SnGeS2 in Cm was studied in PW91, where its calculated E_gap equals 0.28 eV. Within HSE, CO2 in P6222 (at 3 GPa) is found to have a calculated E_gap of 8.67 eV.